Calculated properties

According to optB88-vdW, InCuBr4 (#156) has a mean density of states in a window of roughly ±0.2 eV centred on E_F of 1.129 states/eV per atom and a highest spin moment of any atom of 0.005 Bohr magnetons.
At the DFT (PBE) level, a two-dimensional (2D) nanosheet of Bi2Te2Se (+1.6% equibiaxial in-plane strain) shows an effective mass of electrons of 0.09 m0.
At the mBJ level, MnB2ZrO6 (#148) shows a highest spin moment of any atom of 4.691 Bohr magnetons.
At the SevenNet-0 (machine-learned potential) level, ScInZn3O6 (#160) shows a frequency of the lowest Γ-point optical mode (negative values denote imaginary frequencies) of 52.50 cm^-1.
According to WC, Al3Y2BN6 (#156) has a computed lowest direct band-gap energy E_dir of 1.680 eV.
At the GW (G₀W₀@PBE) level, Al3P2As (#156) (-0.75% [0001] uniaxial strain) shows a computed lowest direct band-gap energy E_dir of 3.108 eV.
According to DFT (PBE), WTiO4 (Cmmm) (+4.5% uniaxial strain along [100], other dimensions held) has a mean density of states in a window of roughly ±0.2 eV centred on E_F of 0.676 states/eV per atom, an energy difference ΔE with respect to the unstrained lattice of 35.03 meV per atom and a stress along the uniaxial loading direction (positive for tension) of 21.74 GPa.
According to WC, AlTi6SiC4 (#187) has a mean density of states in a window of roughly ±0.4 eV centred on E_F of 0.317 states/eV per atom.
At the DFT (r2SCAN) level, CrLi3Na2F8 (#166) shows a highest spin moment of any atom of 2.870 Bohr magnetons.
At the hybrid DFT (HSE06) level, a two-dimensional (2D) nanosheet of GeBi2SeTe3 (remark: doubtful) shows an E_vac − E_VBM of 6.27 eV.
At the DFT (r2SCAN) level, Ca2AsH (P-6m2) (at 6 GPa) shows an atomic volume of 25.1 Å³ per atom.
At the GFN1-xTB (tight binding) level, SnGe3 (P63mc) shows an atomic volume of 26.2 Å³ per atom.
At the DFT (PBEsol) level, Ga7N2P5 (#160) ((0001) biaxial strain, ε = +0.5%) shows an a of 3.690 angstrom, a lattice parameter c of 62.81 angstrom, a calculated density of 4.513 g cm⁻³, an average nearest-neighbor distance of 2.189 angstrom, a shortest Ga–X distance (X in the first shell) of 1.933 angstrom and a longest Ga bond length in the first coordination shell of 2.348 angstrom.
According to DFT (r2SCAN), NiLiNa3O3 (#9) has a magnetic moment of 0.25 μ_B/atom.
According to DFT (PBEsol), ordered Si1.5Sn0.5C (#150) has an atomic volume of 14.5 Å³ per atom.
According to DFT (PBE), YNi2B2C (I4/mmm) has a mean density of states in a window of roughly ±0.2 eV centred on E_F of 0.478 states/eV per atom.